Calculations on Ga substituting for Rh in Ti2Rh (I4/mmm) (1 in 9) with r²SCAN yield an a-axis lattice constant of 3.056 angstrom, a c-axis lattice parameter of 9.847 angstrom, an average distance from the dopant site to its 8 nearest neighbors of 2.702 angstrom and a change in average atomic volume of 0.834 %.

With GGA-PBEsol, we obtain for Ga4Al2PAs5 (R3) a heat of formation of -0.36 eV atom⁻¹.

Calculations on a neutral P-on-Pd antisite in SrPd2GeP (I4mm) (25-atom cell, from the pure elements) with SG4 (remark: doubtful: it includes the strain energy of another functional's geometry) yield a defect formation enthalpy ΔH<sub>f</sub> of 1.56 eV.

Calculations on Ta2TiNb3Pt2 (C2) with vdW-DF-C09 yield a DOS within ~0.4 eV of E<sub>F</sub> of 0.882 states/eV per atom.

With PET-OMat-S (machine-learned potential), we obtain for Zr<sub>4</sub>PtGa (P4/mcc) a lowest ω<sub>opt</sub>(Γ) (< 0 if imaginary) of 76.12 cm^-1.

Calculations on a (001)-oriented film of Ta<sub>10</sub>Nb (about 7 Å thick ({510} on the underlying cubic axes), with W for the outermost Ta) with LDA yield a work function of 4.23 eV.

With HSE, we obtain for the (10-10) surface of HfNi<sub>3</sub>Zn<sub>2</sub> (P-3m1) (3.6 Å film) a calculated electronic band gap of 0.00 eV.

With LDA, we obtain for V<sub>Sn</sub><sup>×</sup> (next to 1 Ag and 6 Au) in Au<sub>5</sub>Ag<sub>3</sub>In<sub>6</sub>Sn<sub>2</sub> (Pmm2) (32-atom cell) (remark: doubtful) a DOS within ~0.4 eV of E<sub>F</sub> of 0.358 states/eV per atom.

Calculations on Ba2Si3O8 (P21/c) with SevenNet-0+D3(BJ) (machine-learned potential) yield a heat of formation of -3.06 eV atom⁻¹. Experimentally, Ba2Si3O8 (P21/c) has a formation enthalpy of -1000.2 kcal/mol (298 K).

With TM, we obtain for FeCo2Al8 (Immm) (remark: not the ground state) a net magnetic moment μ of 0.09 μB/atom.

Calculations on ordered Sr<sub>3</sub>Si<sub>0.25</sub>Ge<sub>0.75</sub>O (Pm) with GGA-PBEsol (remark: doubtful: the gap is so narrow that the bands may be inverted) yield a harmonic average of the effective mass of holes over crystal directions of 0.136 m0.

Calculations on a (110)-oriented film of CoTi<sub>2</sub>Se<sub>4</sub> (about 10 Å thick, with S for the outermost Se) with GGA-PBEsol yield a DOS within ~0.2 eV of E<sub>F</sub> of 0.581 states/eV per atom, a spin polarization P close to the Fermi level of -24.25 % and a largest on-site spin moment of 0.898 Bohr magnetons.

Calculations on a (110) film of Ta2W (about 9 Å thick ({611} on the underlying cubic axes), with Mn for the outermost W) with GGA-PBEsol yield a DOS within ~0.2 eV of E<sub>F</sub> of 1.036 states/eV per atom, a spin polarization P close to the Fermi level of -1.75 % and a largest on-site spin moment of 2.874 Bohr magnetons.

Calculations on stannite-type Ag<sub>2</sub>ZnSnS<sub>4</sub> with GGA-PBEsol yield a G<sub>VRH</sub> of 18.72 GPa, a modulus of elasticity (Hill average) of 51.31 GPa, an elastic stiffness constant C<sub>11</sub> of 77.15 GPa, an elastic stiffness constant C<sub>12</sub> of 57.86 GPa, an elastic stiffness constant C<sub>13</sub> of 59.54 GPa and an elastic stiffness constant C<sub>33</sub> of 89.91 GPa.

With HSE, we obtain for the (010) surface of ScBi2S4Cl (C2/m) (9.8 Å film) a calculated electronic band gap of 1.75 eV.

Calculations on the (0001) surface of TaZn<sub>3</sub> (P6<sub>3</sub>/mmc) (6.7 Å film) with GGA-PBEsol yield a DOS within ~0.2 eV of E<sub>F</sub> of 0.932 states/eV per atom.